Computed values

Crystal; Space group; Case; Method; E_surf [J/m^2]
wurtzite AlN; P63mc; (11-20) surface, 11.0 Å film; MEAM (force field); 1.79
epsilon-Cu3Sn (100); #59; 4.3 Å film; GGA-PBEsol; 1.09